Simulation summary

We ran DFT-PBEsol on MgGe2HgTe4 (space group P2/m) (remark: without LO-TO splitting) and found that its highest zone-center phonon frequency is 204 cm⁻¹.
We ran PET-OMat-S (machine-learned potential) on TiRh4Al3 (space group P4/mmm) (remark: without LO-TO splitting) and found that its highest zone-center phonon frequency is 369 cm⁻¹.
When Na2Nb5O16Ta (space group P1, no. 1) is calculated with r2SCANh, the calculated band gap is 4.2 eV.
We ran DFT-HSE06 on Al2HfO5 (space group Cmcm, no. 63) and found that its volume is 11 Å³ per atom.
We ran DFT-r2SCAN on CdHg2Te4Zn (space group Pm, no. 6) and found that its hole mass (harmonic mean over directions) is 0.107 m_e, its highest zone-centre vibration of the computed cell is 168.3 cm⁻¹ and its energy of mixing from Cd3ZnTe4 and Hg3ZnTe4 in the Pm structure is 1.549 meV/atom.
We ran DFT-PBEsol on Na3EuBi2S6 (space group C2/m) and found that its lowest optical phonon at the zone centre (negative if imaginary) is 56.46 cm⁻¹.
When Cu3LiTe4Ti (space group P-43m, no. 215) (ε_biax = +3% in the (111) plane) is calculated with PET-MAD-S 1.6 (machine-learned potential) (remark: without LO-TO splitting), the highest zone-center phonon frequency is 292 cm⁻¹.
When Hf2GaN (space group R-3m) is calculated with DFT-PBEsol, the volume is 15 Å³ per atom.
We ran TPSS on AsIn4Sb3 (space group R3m, no. 160) and found that its density of states within about 0.2 eV of the Fermi level is 0.042 states/eV per atom.
When NaLi5TePo2 (space group Imm2) is calculated with DFT-PBEsol, the mean electronic relative permittivity is 5.507 and the long-wavelength refractive index (mean over directions) is 2.347.
When Ba2Au (space group Amm2) is calculated with DFT-PBEsol, the density of states within about 0.2 eV of the Fermi level is 0.874 states/eV per atom, the mean Fermi velocity is 3.329 10⁵ m/s, the shear modulus (Hill average) is 10.30 GPa, the Young's modulus (Hill average) is 26.84 GPa, the Drude plasma energy (mean over directions) is 2.940 eV and the resistivity times mean free path, ρλ (mean over directions) is 25.37 10⁻¹⁶ Ω m².
We ran MACE-MPA-0 (machine-learned potential) on Ga2Ir (space group Immm, no. 71) and found that its bulk modulus is 156 GPa.